First-principles data

PBEsol+DMFT gives half-Heusler NbIrGe a largest lasting moment of a d shell in the paramagnet of 0.000 μB and a largest instantaneous moment of a d shell of 1.681 μB.

PBEsol+DMFT gives D022 VPd₃ (+2% biaxial strain in the (001) plane, other dimensions held) a largest lasting moment of a d shell in the paramagnet of 1.329 μB, a largest instantaneous moment of a d shell of 2.323 μB and a mass enhancement of the quasiparticles of 2.041.

PBEsol+DMFT gives half-Heusler TiPtGe in F-43m a largest lasting moment of a d shell in the paramagnet of 0.036 μB and a largest instantaneous moment of a d shell of 1.574 μB.

PBEsol+DMFT predicts that MgTi₂Sn in No. 123 has a largest lasting moment of a d shell in the paramagnet of 0.506 μB, a largest instantaneous moment of a d shell of 1.766 μB and a mass enhancement of the quasiparticles of 1.506.

PBEsol+DMFT gives AgNiO2 in C2/m a largest lasting moment of a d shell in the paramagnet of 0.906 μB, a largest instantaneous moment of a d shell of 1.461 μB and a mass enhancement of the quasiparticles of 2.669.

PBEsol+DMFT predicts that Pb₂Fe₂OS₂F₂ in No. 139 has a largest lasting moment of a d shell in the paramagnet of 3.775 μB and a largest instantaneous moment of a d shell of 3.809 μB.

PBEsol+DMFT predicts that TiMnAu4 in C2/m has a largest lasting moment of a d shell in the paramagnet of 3.909 μB and a largest instantaneous moment of a d shell of 3.993 μB.

PBEsol+DMFT predicts that Mg2AuRh in Fm-3m has a largest lasting moment of a d shell in the paramagnet of 0.083 μB, a largest instantaneous moment of a d shell of 0.950 μB and a mass enhancement of the quasiparticles of 1.085.

PBEsol+DMFT predicts that ZrNbMo in P3m1 has a largest lasting moment of a d shell in the paramagnet of 0.103 μB, a largest instantaneous moment of a d shell of 1.762 μB and a mass enhancement of the quasiparticles of 1.072.

PBEsol+DMFT predicts that CdPtNiPb in No. 216 has a largest lasting moment of a d shell in the paramagnet of 0.127 μB, a largest instantaneous moment of a d shell of 0.911 μB and a mass enhancement of the quasiparticles of 1.323.

PBEsol+DMFT predicts that NbW2B6 in R-3m has a largest lasting moment of a d shell in the paramagnet of 0.039 μB, a largest instantaneous moment of a d shell of 1.672 μB and a mass enhancement of the quasiparticles of 1.021.

PBEsol+DMFT gives Mg₂Co₃Ga in No. 166 (+2% biaxial strain in the (0001) plane, other dimensions held) a largest lasting moment of a d shell in the paramagnet of 0.776 μB, a largest instantaneous moment of a d shell of 1.530 μB and a mass enhancement of the quasiparticles of 2.530.

PBEsol+DMFT predicts that Hf₂VMoGa₂ in No. 115 has a largest lasting moment of a d shell in the paramagnet of 0.222 μB, a largest instantaneous moment of a d shell of 1.853 μB and a mass enhancement of the quasiparticles of 1.131.

PBEsol+DMFT predicts that Rh2CdHg3 in Cmmm has a largest lasting moment of a d shell in the paramagnet of 0.053 μB, a largest instantaneous moment of a d shell of 1.065 μB and a mass enhancement of the quasiparticles of 1.138.

PBEsol+DMFT predicts that zinc-blende CoN (at 3 GPa) has a largest lasting moment of a d shell in the paramagnet of 0.277 μB, a largest instantaneous moment of a d shell of 1.631 μB and a mass enhancement of the quasiparticles of 1.439.

PBEsol+DMFT gives HfVSe3Te in P3m1 (on the lattice of HfSnSe3Te) a largest lasting moment of a d shell in the paramagnet of 1.575 μB, a largest instantaneous moment of a d shell of 2.184 μB and a mass enhancement of the quasiparticles of 2.636.

PBEsol+DMFT predicts that HfRuCoAl in No. 216 has a largest lasting moment of a d shell in the paramagnet of 0.059 μB, a largest instantaneous moment of a d shell of 1.404 μB and a mass enhancement of the quasiparticles of 1.242.

PBEsol+DMFT predicts that MoP in No. 187 (-3% biaxial strain in the (11-20) plane) has a largest lasting moment of a d shell in the paramagnet of 0.071 μB, a largest instantaneous moment of a d shell of 1.706 μB and a mass enhancement of the quasiparticles of 1.089.

PBEsol+DMFT gives Sr₂CuCoSi₂ in No. 115 a largest lasting moment of a d shell in the paramagnet of 0.381 μB, a largest instantaneous moment of a d shell of 1.421 μB and a mass enhancement of the quasiparticles of 1.325.

PBEsol+DMFT predicts that NbCo₂B₂ in No. 139 has a largest lasting moment of a d shell in the paramagnet of 0.099 μB, a largest instantaneous moment of a d shell of 1.681 μB and a mass enhancement of the quasiparticles of 1.240.

PBEsol+DMFT predicts that hexagonal perovskite BaNiO₃ has a largest lasting moment of a d shell in the paramagnet of 0.000 μB and a largest instantaneous moment of a d shell of 1.176 μB.

PBEsol+DMFT predicts that C54 TiSi2 in Fddd (-1% biaxial strain in the (010) plane) has a largest lasting moment of a d shell in the paramagnet of 0.064 μB, a largest instantaneous moment of a d shell of 1.639 μB and a mass enhancement of the quasiparticles of 1.092.

PBEsol+DMFT gives CrCo3Ni in Cm a largest lasting moment of a d shell in the paramagnet of 0.890 μB, a largest instantaneous moment of a d shell of 2.345 μB and a mass enhancement of the quasiparticles of 1.978.

PBEsol+DMFT predicts that Co₂FeSi in No. 225 (+0.75% biaxial strain in the (001) plane) has a largest lasting moment of a d shell in the paramagnet of 2.519 μB and a largest instantaneous moment of a d shell of 2.724 μB.